Simulation summary

| formula | case | functional | remark | result |
|---|---|---|---|---|
| Ge–Si bond cleavage in GeH$_{2}$(SiH$_{3}$)-SiH$_{3}$ (SiGe cluster model) by HF with HCl in aqueous solution | 3 further explicit waters, etchant at 1 mol/L, its parts already together, an alternative to the lowest path found, dissociative path | r2SCAN-D4/SMD//B3LYP-D4 | this method missed its lab check; rough, as a constrained structure stands in for a saddle; ωB97M-V's barriers for Ge and SiGe are far above those from measured etch rates | Gibbs free energy barrier at 25 °C (largest rise from the reactants or any preceding minimum) 164.4 kJ/mol |
| [Ru(NH$_{3}$)$_{5}$(H$_{2}$O)]³⁺(aq) + NH$_{3}$(aq) ⇌ [Ru(NH$_{3}$)$_{6}$]³⁺(aq) + H$_{2}$O | - | ωB97M-V/SMD//B3LYP-D4 with 12 explicit outer waters | this method missed its lab check; the method's mean absolute error on like measurements is 1.8 log units | base-10 logarithm of the binding constant K at 25 °C 6.1; ΔG°_rxn(25 °C) -35.1 kJ/mol |
| amorphous HfO$_{2}$ surface bearing 6.7 OH groups per nm² | inhibitor layer of butyltrihydroxysilane (bound by Si(nBu)(OH)3 + OH* → SiC4H11O3* + H2O), 1.19 nm² cell | r2SCAN+rVV10 | this method missed its lab check on layers' densities and losses; one patch of a glass that a learned potential made; sensitive to the site; some protons have moved | incremental reaction energy per molecule from 0 to 0.8 molecules per nm² -1.54 eV; incremental reaction energy per molecule from 0.8 to 1.7 molecules per nm² -1.25 eV; incremental reaction energy per molecule from 1.7 to 2.5 molecules per nm² -0.99 eV; incremental reaction energy per molecule from 2.5 to 3.3 molecules per nm² -1.01 eV; incremental reaction energy per molecule from 3.3 to 4.2 molecules per nm² -0.50 eV; incremental reaction energy per molecule from 4.2 to 5 molecules per nm² -0.05 eV |
| gas-phase oxidative addition of Si$_{2}$H$_{6}$ to Ru(CO)$_{4}$ to form Ru(SiH$_{3}$)$_{2}$(CO)$_{4}$ | - | ωB97X-D3(BJ) | - | reaction entropy change ΔS at 298 K and a pressure of 1 bar -173.2 J/(mol K); ΔZPE of reaction 11.0 kJ/mol |